Crystal  Symmetry  Functional  Result
TaAu3S4  P-43m  PBEsol  elastic tensor component C44 15.33 GPa; Poisson's ratio (Voigt–Reuss–Hill average) 0.284; polycrystalline longitudinal elastic wave velocity vl 3.070 km/s; polycrystalline transverse sound velocity 1.685 km/s; Debye temperature ΘD from the average sound velocity 190.8 K
PtCa2N2  I4/mmm  SevenNet-l3i5 (machine-learned potential)  elastic tensor component C44 30.98 GPa; Poisson's ratio (Voigt–Reuss–Hill average) 0.259; polycrystalline longitudinal elastic wave velocity vl 4.381 km/s; polycrystalline transverse sound velocity 2.499 km/s; Debye temperature ΘD from the average sound velocity 324.2 K
ZnNiY2  Fm-3m  SOGGA  elastic tensor component C44 38.23 GPa; Drude ħω_p (rms average over x, y and z) 4.096 eV; direction-averaged ρλ 14.84 10⁻¹⁶ Ω m²; Poisson's ratio (Voigt–Reuss–Hill average) 0.298; polycrystalline longitudinal elastic wave velocity vl 4.554 km/s; polycrystalline transverse sound velocity 2.443 km/s
Ca3Sr3As4P2  P-62m  PBEsol  elastic tensor component C44 30.47 GPa; frequency of the highest optical mode at Γ in the computed cell 350.1 1/cm; mixing energy relative to Ca3As2P and Sr3As2P in the P-62m structure 12.99 meV/atom; Poisson's ratio (Voigt–Reuss–Hill average) 0.259; polycrystalline longitudinal elastic wave velocity vl 4.742 km/s; polycrystalline transverse sound velocity 2.705 km/s